Simulation summary

Formula & Case & Functional & Remark & Result \\
\hline
near-interfacial nitrogen vacancy in the Si$_3$N$_4$/Si(001) system & 0.5 Å into the Si from interface 2, total charge +1, reaction: among the atoms of the N vacancy + H2, a step that breaks Si-Si and H-H and forms Si-H, Si-H and Si-H & DFT (r2SCAN) & one path at one site in one model; not checked against measurements & reaction energy (final less initial state) -1.07 eV \\
bare (101)-oriented anatase TiO$_2$ substrate & ordered monolayer of the phosphonic acid C11H23O3P (R-PO(OH)2 → RPO3H* + H*, R = undec-10-enyl, H* on a surface anion), coverage 2.58 molecules nm⁻², 1 per surface cell & BEEF-vdW on rev-vdW-DF2 geometries & not checked against measurements & reaction energy per molecule (from the uncoated surface and the gas, negative if favourable) -2.32 eV \\
InSb:Si (F-43m, N_Si = 4.5×10²⁰ cm⁻³, 3.12% of Sb sites) & non-SOC calculation, ordered array of charge-neutral dopants, undoped r2SCAN+rVV10 cell parameters & TASK on r2SCAN geometries & not checked against measurements & number of free holes per dopant 1 \\
H-terminated Si(100)-(2×1) with one H per dimer atom & reaction Si-H* + SiH3Me → Si-SiH2Me* + H2 (ligand exchange on a hydrogen-ended surface), periodic cell with a 1.18 nm² cross section & rev-vdW-DF2//r2SCAN+rVV10 & not checked against measurements; a state may be no true minimum & reaction energy (from the separated reactants to the adsorbed products, before desorption) -0.33 eV; desorption energy of the gaseous product 0.05 eV \\
amorphous oxide with a metal composition of In:Ga:Zn = 1:4:1 & O atom (bonded to 2 Ga and 1 Zn; 3.07 Å from the defect) at an O vacancy holding two H (charge +2; as one H on metal and a hydroxyl; the missing O was bonded to 3 Ga and 1 Zn; nearest metals Ga at 1.8 Å, Ga at 2.0 Å, Ga at 2.4 Å, Zn at 2.7 Å and Ga at 3.5 Å) & LAK on r2SCAN geometries & such values missed their lab check; a learned potential made the glass & quadrupole coupling C_Q of ¹⁷O 5.48 MHz \\
non-crystalline In-Ga oxide of metal composition In:Ga = 1:2 & Ga atom (bonded to 5 O; 2.62 Å from the defect) at an O vacancy with one H 3.6 Å away (charge -1; as H on metal; the missing O was bonded to 1 In and 2 Ga; the metals nearest to the vacant site are In at 1.5 Å, Ga at 1.7 Å, In at 2.5 Å, Ga at 3.0 Å and Ga at 3.3 Å) & DFT (r2SCAN) & not checked against measurements; a learned potential made the glass; metals trap two of the electrons, and in HSE06 such forms are almost never as stable as charge +1; without the cell's charged background, about 0.2 eV higher per unit of positive charge; with the core hole its sign may differ & initial-state Ga 1s binding-energy shift (relative to its element's mean in the defect-free film) -0.04 eV; initial-state Ga 1s binding-energy shift (relative to the same atom without the defect) -0.06 eV \\
the gas-phase reaction Ti(OMe)3(OiPr) → Ti(OMe)3 + OiPr & - & a collision-limit estimate on CCSD(T)//PBE0-D3(BJ) & not checked against measurements & log10 of an upper bound on the high-pressure rate constant in s⁻¹ (200 °C) -25.4; log10 of an upper bound on the high-pressure rate constant in s⁻¹ (300 °C) -17.4; log10 of an upper bound on the high-pressure rate constant in s⁻¹ (400 °C) -11.8 \\
the aqueous conversion of [Ga(C2H3N3)2(OH)(H2O)3]²⁺ (octahedral, singlet, ligand bound by 2 ring N, protonated at ring N ×2) to [Ga(C2H3N3)2(OH)(H2O)2]²⁺ (trigonal bipyramidal, singlet, ligand bound by 2 ring N, protonated at ring N ×2) & balanced by liquid water; ligand, in any protonation state: 1,2,4-triazole & ωB97M-V/SMD//B3LYP-D4 with no outer waters & not checked against measurements & standard Gibbs energy change at 25 °C 10.0 kJ/mol \\
the reaction SiH2I2* → SiHI2* + H* on Ru/Si-terminated CsCl-type RuSi(110) precovered with 2.1 tmm per nm² & 0.97 nm² cell, tmm: trimethylenemethane & harmonic transition-state theory on rev-vdW-DF2 & this method missed its lab check on clean surfaces' barriers; the surface itself rearranges; the layer rearranges into a higher form than its reference, and a lower one may exist; it may split as it lands; the barrier may be too low, as DFT didn't follow the whole path & log10 of the forward rate constant in s⁻¹ (200 °C) 12.2; log10 of the forward rate constant in s⁻¹ (300 °C) 12.3; log10 of the forward rate constant in s⁻¹ (400 °C) 12.4 \\
Si3≡C• adatom over a second-layer C near the polar-face nitrided SiO$_2$/4H-SiC interface & 0.5 Å into the amorphous SiO2 from interface 1, the Si face, (0001), of 4H-SiC against nitrided SiO2, total charge +1, reaction: C-H → bare C + H in a nearby bond & HISS + transition-state theory with a kT/h prefactor & one path at one site in one model; a route with other bond changes is lower; the bonds that change differ from those named; an end point may not be fully relaxed; more than one step, with one saddle converged; the same calculation in HSE06 missed its lab check & log10 of the zero-point-corrected forward rate per second (at 125 °C) -19.8; log10 of the zero-point-corrected forward rate per second (at 400 °C) -6.2 \\
(32$\bar{5}$1) twin-matrix interface in HCP zirconium & - & LAK + Landauer transport & the same calculation in r2SCAN missed its lab check & specific resistance 2.13 fΩ m²; mean electron reflection probability 50.4 %; Landauer conductance per area 0.2365 ×10¹⁵ S/m² \\
polar orthorhombic (Pca21) HfO2 with Ca on 6.25% of the cation sites and W on 6.25% of the cation sites & stress-free, one quasi-random Hf28Ca2W2O64 cell, single domain, axis 1 the long one and 3 along the polarization as counted from fluorite & hybrid DFT (HSE06) & not checked against measurements & elastic constant C11 314 GPa; elastic constant C22 387 GPa; elastic constant C33 385 GPa; elastic constant C23 122 GPa; elastic constant C13 88 GPa; elastic constant C12 116 GPa \\